| formula | space group | system | theory | remark | result |
|---|---|---|---|---|---|
| In2MgS2Te2 | C2 | - | PET-OMat-S (machine-learned potential) | - | elastic-constant Debye temperature TD 190.2 K |
| Y2CuGeBi | P63/mmc | neutral Bi on the Cu site, simulation box of 30 atoms | DFT-PBEsol | - | density of electronic states g(E) within roughly 0.4 eV on either side of the Fermi level 0.322 states/eV per atom |
| Sr3BaS4 | P4/mmm | (110) face, 9.1 Å slab | HISS | - | calculated Eg (direct) 3.781 eV |
| MoWTe4 | - | 2D sheet | hybrid DFT (HSE06) | - | calculated widest band gap in the vicinity of the Fermi level 1.506 eV; calculated HOMO-LUMO energy gap ΔEHL 1.506 eV |
| Rh2ThB2C | I4/mmm | (100) face, 7.7 Å slab | DFT-PBEsol | - | electron work function 4.29 eV |
| Zr6HfSc | Amm2 | neutral Sc on the Zr site (site 2 of 4), simulation box of 32 atoms | DFT (r2SCAN) | - | mean radial displacement of the defect's first coordination shell (positive outward) 0.003 angstrom; greatest distance moved by any host atom 0.014 angstrom |
| SnSi5 | Cmc21 | In-on-Si substitution (site 2 of 5), site fraction 1/30 | HISS | - | density of electronic states g(E) within roughly 0.4 eV on either side of the Fermi level 0.071 states/eV per atom |
| Ba4Sb3 | I-43d | neutral Ba vacancy, 28-atom host supercell, Ba-rich regime | DFT-PBEsol | - | E_form 3.60 eV |
| SnNiSb | R-3m | - | LDA (VWN) | - | density of electronic states g(E) within roughly 0.4 eV on either side of the Fermi level 0.513 states/eV per atom |
| hexagonal diplatinum silicide | - | - | DFT-PBEsol | doubtful | density of electronic states g(E) within roughly 0.4 eV on either side of the Fermi level 0.230 states/eV per atom |
| Sc6TeO12 | R-3 | (11-20) face, 9.2 Å slab | DFT-PBEsol | - | surface energy γ 1.33 J m-2 |
| In4PbBaO8 | P2/m | - | DFT-PBEsol | - | volume 16.4 Å³/atom |